Calculations on CaClBr [P21/m] with r2SCAN yield a highest zone-centre vibration of the computed cell of 236.4 cm⁻¹.
With HSE06, we obtain for W4V2CN5 [P3m1, no. 156] (with the lattice vectors of Nb4V2CN5) a theoretical band gap of 0.00 eV.